Computed values

formula, symmetry, method, result
CaLaNi10, P6/mmm, r2SCAN, formation energy -0.16 eV per atom
CsNa2BP2, No. 166, HSE06, calculated band gap 2.13 eV
Cs2AgGaF6, No. 166, r2SCAN, volume 18.0 Å³ per atom
Hg2TaBr6, No. 2, r2SCAN, electronic permittivity 6.31